Calculated properties

HSE run on AgFeV2O7(010) (P-1, No. 2), terminated by O over AgFeO2, O and O, from the bulk band edges finished: electron affinity = 4.39 eV
r²SCAN run on Sr13Al6Si8O(100) (C2/m, No. 12), terminated by 2 Sr over Sr finished: work function = 2.29 eV
HSE run on ordered In0.5Al0.5Sb (I-42d, No. 122), C_Sb finished: transition level above valence band (0/-1) = 0.03 eV, transition level below conduction band (0/-1) = 1.30 eV
r²SCAN run on Sr4Ca3Sn3N2(010) (Cmmm, No. 65), terminated by Sn over Sr finished: work function = 3.26 eV